Q: What does rSCAN give for ZnSnSbP in Cc (remark: doubtful: it includes the strain energy of another functional's geometry)?
A: The ΔE_mix vs. I-42d ZnSnSb2 and I-42d ZnSnP2 is 28.07 meV per atom.